Calculated properties

monoclinic ordered Hf2AlSi0.5Ge1.5 [Cm] | DFT (r2SCAN) | mean distance from Si to its 9 nearest neighbours: 2.696 Å | mean distance from Ge to its 9 nearest neighbours: 2.721 Å
tetragonal cesium magnesium antimonide CsMgSb [P4/nmm] | DFT-PBEsol (remark: without LO-TO splitting) | highest zone-center phonon: 253 cm⁻¹